| Compound | Symmetry | Case | Functional | Average volume per atom [Å^3/atom] |
|---|---|---|---|---|
| ZrTe5 | Cmcm | +1% strain applied along the [100] axis | PET-OMat-S+D3(BJ) (machine-learned potential) | 32.2 |
| PbSnO2 | P4mm | - | rev-vdW-DF2 | 19.0 |
| Mo4S3Se3Te2 | P3m1 | +2.4% biaxial strain in the (0001) plane | PET-OMat-S+D3(BJ) (machine-learned potential) | 20.5 |
| Cd5ZnS2Se4 | P3m1 | - | PET-OMat-S (machine-learned potential) | 27.6 |